Computed values

bare Cu(100) vs. a-SiO$_2$ (4.1 OH/nm²), initial uptake of HfCl4 with no inhibitor, 10 Pa precursor partial pressure by transition-state theory on r²SCAN+rVV10 (no better than guessing on published processes) (remark: this method missed its lab check on sticking probabilities; first steps on ideal surfaces, not a film's selectivity; one patch of a glass that a learned potential made; the slab has a lower form; this approach missed its lab check on selectivity; uptake on Cu(100) may be too high) -> lg of the substrate-to-substrate uptake rate ratio, Cu(100) divided by SiO$_2$, T = 150 °C 0.0